Simulation summary

Crystal & System & Method & Result \\
\hline
F-passivated 2×1 Si(100) surface with each dimer atom capped by a single F & recoil ejection of F from the surface, single trajectory, topmost F bonded to 1 surface Si atom and given 6.914 eV of kinetic energy along the outward normal, 1.18 nm² supercell, T = 0 K & r2SCAN molecular dynamics & normal kinetic energy of the F atom at 6.73 fs 5.22 eV; normal kinetic energy of the F atom at 14.89 fs 3.24 eV; normal kinetic energy of the F atom at 25.39 fs 1.85 eV; normal kinetic energy of the F atom at 36.52 fs 1.19 eV; normal kinetic energy of the F atom at 52.98 fs 0.78 eV; normal kinetic energy of the F atom at 72.05 fs 0.63 eV \\
Si0.5Ge0.5(100)-(2×1), with one H on each dimer atom, then modified (H replaced by F: 1.6 per nm²) & recoil ejection of F from the surface, single trajectory, topmost F bonded to 1 surface Si atom and given 6.783 eV of kinetic energy along the outward normal, 1.22 nm² supercell, T = 0 K & r2SCAN molecular dynamics & normal kinetic energy of the F atom at 6.78 fs 5.19 eV; normal kinetic energy of the F atom at 14.9 fs 3.37 eV; normal kinetic energy of the F atom at 23.9 fs 2.18 eV; normal kinetic energy of the F atom at 35.9 fs 1.41 eV; normal kinetic energy of the F atom at 49.4 fs 1.06 eV; normal kinetic energy of the F atom at 65.9 fs 0.86 eV \\